First-principles data

Ni7Cd2B7 (Cmcm, no. 63) | DFT (r2SCAN) | density 7.80 g/cm³ | energy above competing phases 32 meV/atom | cohesive energy 5.06 eV/atom | states at Fermi level 0.31 per eV per atom
MgTaN2 (P63/mmc, no. 194) | DFT (r2SCAN) | density 9.37 g/cm³ | energy above competing phases 68 meV/atom | cohesive energy 6.11 eV/atom | states at Fermi level 0.22 per eV per atom
KCuTe (P63/mmc) | r²SCAN+rVV10 | density 4.56 g/cm³ | energy above competing phases 2 meV/atom | cohesive energy 3.21 eV/atom
ZrNiAl-type TbPdAl | DFT (r2SCAN) | density 8.16 g/cm³ | energy above competing phases 11 meV/atom | states at Fermi level 0.64 per eV per atom
LuPdAl2 (Cmcm) | DFT-PBEsol | density 7.79 g/cm³ | states at Fermi level 0.42 per eV per atom
NaInTe2O8 (C2/m, no. 12) | DFT (r2SCAN) | density 5.26 g/cm³ | energy above competing phases 143 meV/atom | cohesive energy 3.80 eV/atom
MgInAlO4 (P2/m, no. 10) | DFT (r2SCAN) | density 4.91 g/cm³ | energy above competing phases 24 meV/atom | cohesive energy 5.41 eV/atom
KLaRuSi (P4/nmm) | r²SCAN+rVV10 | density 3.81 g/cm³ | energy above competing phases 68 meV/atom | cohesive energy 4.73 eV/atom | states at Fermi level 0.59 per eV per atom
PbAl2S4 (Cccm, no. 66) | DFT (r2SCAN) | density 3.95 g/cm³ | cohesive energy 4.24 eV/atom; vs measured: PbAl2S4 (tetragonal): density = 4.05 g/cm³ (X-ray density)
NaBa4B3N6 (Im-3m, no. 229) | DFT (r2SCAN) | density 4.62 g/cm³ | energy above competing phases -39 meV/atom | cohesive energy 5.22 eV/atom; vs measured: density = 4.61 g/cm³ (cubic, calculated from X-ray cell)
LaPaF8 (P422, no. 89) | DFT (r2SCAN) | density 5.98 g/cm³ | energy above competing phases -37 meV/atom | cohesive energy 5.96 eV/atom
LaMg2 (Fd-3m, no. 227) | DFT (LDA) | density 3.96 g/cm³ | states at Fermi level 0.85 per eV per atom; vs measured: density = 3.677 g/cm³
K2BaCe2As4 (R-3m, no. 166) | r²SCAN+rVV10 | density 4.76 g/cm³ | cohesive energy 3.90 eV/atom
Ca7Ni11In2 (P-3m1, no. 164) | DFT-PBE | density 5.42 g/cm³ | energy above competing phases 61 meV/atom | cohesive energy 3.70 eV/atom | states at Fermi level 1.02 per eV per atom
PbSnF6 (R-3) | DFT (r2SCAN) | density 6.78 g/cm³ | cohesive energy 4.10 eV/atom
Mo3GaB3 (Cmcm, no. 63) | r²SCAN+rVV10 | density 8.57 g/cm³ | energy above competing phases 21 meV/atom | cohesive energy 6.15 eV/atom | states at Fermi level 0.33 per eV per atom
NdRhCuGe2 (I-4m2, no. 119) | DFT (r2SCAN) | density 8.45 g/cm³ | energy above competing phases 70 meV/atom | states at Fermi level 0.66 per eV per atom
TiAsSeS (P-3m1, no. 164) | DFT (r2SCAN) | density 4.23 g/cm³ | energy above competing phases -1 meV/atom | cohesive energy 4.31 eV/atom | states at Fermi level 0.13 per eV per atom
half-Heusler MgPtSn | DFT (r2SCAN) | density 8.99 g/cm³ | energy above competing phases -36 meV/atom | cohesive energy 4.28 eV/atom | states at Fermi level 0.41 per eV per atom
EuZnAsF (P4/nmm, no. 129) | DFT (r2SCAN) | density 6.95 g/cm³ | energy above competing phases -13 meV/atom | cohesive energy 3.92 eV/atom
Li2CaO2 (P-3m1, no. 164) | DFT (r2SCAN) | density 2.75 g/cm³ | energy above competing phases 14 meV/atom | cohesive energy 4.65 eV/atom
YGaCl (P-3m1, no. 164) | vdW-DF3-opt2 | density 4.50 g/cm³ | energy above competing phases 2 meV/atom | states at Fermi level 0.19 per eV per atom
α-distrontium divanadate | DFT (r2SCAN) | density 4.04 g/cm³ | energy above competing phases -33 meV/atom | cohesive energy 6.02 eV/atom
Cs2HgF4 (I4/mmm, no. 139) | DFT (r2SCAN) | density 5.73 g/cm³ | energy above competing phases -10 meV/atom
TmCuPb (P63mc, no. 186) | DFT (r2SCAN) | density 11.29 g/cm³ | energy above competing phases 30 meV/atom | states at Fermi level 0.12 per eV per atom
CsSc5AlTe2 (P4/mmm, no. 123) | DFT-PBE | density 4.03 g/cm³ | energy above competing phases 62 meV/atom | cohesive energy 3.93 eV/atom | states at Fermi level 1.01 per eV per atom
TaReO6 (P21, no. 4) | r²SCAN+rVV10 | density 7.46 g/cm³ | energy above competing phases 9 meV/atom | cohesive energy 6.47 eV/atom
ScF3 (scandium(III) fluoride) (Pm-3m, no. 221) | r²SCAN+rVV10 | density 2.60 g/cm³ | energy above competing phases 9 meV/atom | cohesive energy 5.99 eV/atom; vs measured: density = 2.53 g/cm³ (293 K), cohesive energy = 5.86 eV per atom (heats of formation)
RbPrS2 (R-3m, no. 166) | r²SCAN+rVV10 | density 4.08 g/cm³ | energy above competing phases -154 meV/atom
Sr3PO4N (Fmm2, no. 42) | DFT (r2SCAN) | density 4.81 g/cm³ | energy above competing phases 26 meV/atom | cohesive energy 5.46 eV/atom
D022-MgAl3 | DFT (r2SCAN) | density 2.52 g/cm³ | energy above competing phases 28 meV/atom | cohesive energy 3.10 eV/atom | states at Fermi level 0.36 per eV per atom
Li3Mg2TaO6 (C2/m, no. 12) | DFT (r2SCAN) | density 5.10 g/cm³ | energy above competing phases 16 meV/atom | cohesive energy 5.54 eV/atom